## InAlBi2 (R-3m)
PBE results
computed electronic band gap: 0.00 eV

## aluminum scandium nitride AlSc2N3 (No. 71), (0 0 1)-oriented surface, 18.5 Å thick layer
PBE results
surface energy: 2.55 J m⁻²